Simulation summary

## Mo2NbN3 (P-6), +0.75% uniaxial strain along [0001]
PBEsol results
atomic volume: 10.9 Å3/atom